With DFT-r2SCAN, we obtain for tetragonal Cs2 Ga1 H5 (I4mm) a splitting of the top two valence bands of 2.63 eV.